[AM05] MnPd2 [Immm] (remark: not the ground state; doubtful: it includes the strain energy of another functional's geometry): heat of formation = -0.09 eV per atom
[r²SCAN] Mn3AgAs [P-4m2]: heat of formation = 0.14 eV per atom
[AM05] CdIn4P4Se [R3m] (remark: doubtful: it includes the strain energy of another functional's geometry): heat of formation = -0.28 eV per atom
[PET-OMat-S (machine-learned potential)] Y2Co2RhSn [C2/m]: heat of formation = -0.44 eV per atom
[PBEsol] Ag2InBSe4 [I-4]: heat of formation = -0.21 eV per atom
[HSE06] Rh2CdSn3 [Fmmm]: heat of formation = -0.31 eV per atom
[PET-OMat-S (machine-learned potential)] TlNaCu2Se2 [P-3m1]: heat of formation = -0.44 eV per atom
[SevenNet-l3i5 (machine-learned potential)] SrSiN2 [I-42d]: heat of formation = -1.18 eV per atom
[LDA] ZnPbF6 [R-3]: heat of formation = -2.22 eV per atom
[SevenNet-0 (machine-learned potential)] Nb2VN3 [Amm2]: heat of formation = -0.91 eV per atom
[LDA] CaSrZnN2 [I4mm]: heat of formation = -1.05 eV per atom
[HSE06] LiTiPdTl [F-43m] (remark: doubtful: it includes the strain energy of another functional's geometry): heat of formation = -0.37 eV per atom